Co2NiPtSi8 [I4/mmm]
functional: DFT (PBE)
calculated bandgap energy: 0.0 eV